DFT results

an isolated ZnO(11-20) slab of 10 cation planes built from the P6_3mc wurtzite phase (HCl coverage of 1 per 29 Å² on each side) was studied in r2SCAN+rVV10 (remark: not checked against measurements), where its tensile (+) or compressive (−) surface stress along the cell's 5.20 Å axis equals -0.39 N/m, its transverse surface stress (90° to the 5.20 Å cell axis, tensile > 0) equals -0.55 N/m and its shear surface stress along the 5.20 Å cell edge (absolute value) equals 0.01 N/m.
Within r2SCAN+rVV10, an isolated slab with 8 metal-atom layers built from bulk P42/nmc ZrO2 in the (100) orientation (orientation given for a 3.6 × 3.6 × 5.2 Å bulk cell, each surface carrying 4 adsorbed H2O per 37 Å²) (remark: not checked against measurements) is found to have a tensile (+) or compressive (−) surface stress along the cell's 5.20 Å axis of -0.43 N/m, a transverse surface stress (90° to the 5.20 Å cell axis, tensile > 0) of 2.28 N/m and a shear surface stress along the 5.20 Å cell edge (absolute value) of 0.17 N/m.
a free-standing (100) slab of nonpolar orthorhombic (Pbcn) HfO2 with 4 cation layers (clean slab, indexed to a 4.9 × 5.7 × 5.2 Å bulk cell) was studied in r2SCAN+rVV10 (remark: not checked against measurements), where its tensile (+) or compressive (−) surface stress along the cell's 5.20 Å axis equals -3.97 N/m, its transverse surface stress (90° to the 5.20 Å cell axis, tensile > 0) equals -0.76 N/m and its shear surface stress along the 5.20 Å cell edge (absolute value) equals 0.00 N/m.